Simulation summary

r2SCAN predicts that cubic Ti3InH (Pm-3m) has an orbital-resolved DOS at EF for Ti 3d (eV⁻¹ per Ti atom) of 1.23, an orbital-resolved DOS at EF for In 5s (eV⁻¹ per In atom) of 0.008, an orbital-resolved DOS at EF for In 5p (eV⁻¹ per In atom) of 0.31 and an orbital-resolved DOS at EF for H 1s (eV⁻¹ per H atom) of 0.005.